Simulation summary

amorphous HfO2 with a surface OH density of 6.7 nm⁻², surface Hf atom (bonded to 6 O, and to S of the adsorbate; 3.3 Å below the adsorbate-free surface's top heavy atom) beside intact adsorbed HexSH, θ = 0.84 nm⁻²
functional: PBEsol ΔSCF on r2SCAN+rVV10 geometries
remark: its lab check passed, but had no case like this; one small patch, and a learned potential made the glass; its calibration, in a metal, may not carry over; less sure for a transition metal in a compound
Hf 4f7/2 XPS binding energy referred to the vacuum level of the surface before adsorption and calibrated to a single measured peak: 20.35 eV